crystal  space group  case  theory  remark  result  experimental value
orthorhombic LaCaSi2  No. 63  (001) surface plane, d_slab = 6.6 Å  BLYP  doubtful: it includes the strain energy of another functional's geometry  surface energy 0.67 J/m²  -
CaRu2P2  I4/mmm  Mg substituting for Ca, 1 in 5  DFT-r2SCAN  -  electronic density of states near the Fermi level (within about 0.4 eV) 0.294 states/eV per atom  -
tetragonal Co3ZrHf2  No. 123  (110) surface plane, d_slab = 6.6 Å  HSE12s  -  electronic density of states near the Fermi level (within about 0.2 eV) 0.524 states/eV per atom; near-EF spin polarization -18.53 %; maximum spin magnetic moment on a single atom 1.868 μ_B  -
hexagonal NbScHfB6  No. 187  -  DFT-r2SCAN  -  heat of formation -0.99 eV/atom  -
tetragonal barium indate  No. 123  Ge_In defect, 25% Ge doping  DFT-HSE06  -  computed energy gap between occupied and unoccupied states 0.000 eV  -
Sr5Se4Te  I4/m  (100) surface, 19.9 Å film  HSE12s+SOC  -  computed Eg 2.66 eV  -
Fe3Co4Ge2  P-3m1  (0001) surface, 22.1 Å film  DFT-r2SCAN  -  electronic density of states near the Fermi level (within about 0.2 eV) 0.351 states/eV per atom; near-EF spin polarization 0.69 %; maximum spin magnetic moment on a single atom 3.168 μ_B  -
monoclinic Al3ZnSr2  No. 8  (010) surface plane, d_slab = 7.0 Å  DFT-PBEsol  -  work function Φ 3.12 eV  -
Th2NSbO  I-4m2  (100) surface, 10.0 Å film  DFT-PBEsol  -  work function Φ 2.87 eV  -
orthorhombic Zn6MnMg  No. 38  (010) surface plane, d_slab = 8.3 Å  DFT-PBEsol  -  average nearest-neighbour interatomic distance 2.516 angstrom; film thickness (nucleus to nucleus) 7.458 angstrom; minimum nearest-neighbour distance 2.453 angstrom  -
VNa2KSe4  -  (100)-oriented film, thickness t ≈ 11 Å (ordered-cell indices), Te substitution at the outermost Se sites  DFT-HSE06  -  E_vac − E_VBM 5.89 eV  -
tetragonal Ni11CoFe4  No. 123  -  DFT-HSE06  doubtful: it includes the strain energy of another functional's geometry  heat of formation -0.22 eV/atom  -
trigonal Fr3TeSe  No. 143  neutral Vac_Fr defect (site 2 of 2), periodic cell with 30 atoms  DFT-HSE06  -  computed largest energy gap near the Fermi level 1.544 eV; maximum spin magnetic moment on a single atom 0.176 μ_B  -
orthorhombic In3Cd3Pd2  No. 38  -  DFT-r2SCAN  doubtful: the cell and its end members may not have kept one structure  PdIn3–PdCd3 mixing energy (Cmcm endmembers as reference) -5.087 meV/atom  -
tetragonal SnMg2SiP4  No. 82  -  DFT-PBEsol  -  heat of formation -0.35 eV/atom  -
alpha-tin(II) sulfide  No. 62  Se_S defect, 1 out of 16  r2SCANh  -  computed largest energy gap near the Fermi level 1.538 eV; computed energy gap between occupied and unoccupied states 1.538 eV  undoped SnS (Pnma): band gap 1.07 eV
orthorhombic Al4GaN5  No. 71  (001) surface plane, d_slab = 14.4 Å  DFT-HSE06  -  computed Eg 2.34 eV  -
tetragonal Ni4La2GeP3  No. 99  neutral P_Ni defect (next to 2 Ge and 2 P), periodic cell with 30 atoms  PBEsol+DMFT  -  largest lasting magnetic moment of any d shell in the paramagnetic regime 0.043 μ_B; maximum short-time (τ = 0) d-shell moment 0.984 μ_B  -
tetragonal Al9NbTi2  No. 139  neutral Nb_Ti defect, relative to the pure elements, supercell of 48 atoms  PET-MAD-S 1.6 (machine-learned potential)  -  energy of formation -0.11 eV  -
trigonal In6P4AsSb  No. 156  -  DFT-r2SCAN  -  a-axis lattice constant 4.263 angstrom; c lattice constant 21.11 angstrom  -
In2GaPAs2  Pm  Ge substituting for As (site 4 of 4), 1 in 8  DFT-HSE06  -  computed energy gap between occupied and unoccupied states 0.000 eV  -
rhombohedral AuBaO2  No. 166  -  SevenNet-l3i5 (machine-learned potential)  -  heat of formation -1.42 eV/atom  -
tetragonal Sr4Ba5  No. 139  (100) surface plane, d_slab = 21.5 Å  DFT-HSE06  doubtful: it includes the strain energy of another functional's geometry  surface energy 0.31 J/m²  -
tetragonal In4PAsSb2  No. 121  neutral Vac_As defect, periodic cell with 32 atoms  AM05  -  computed energy gap between occupied and unoccupied states 0.000 eV  -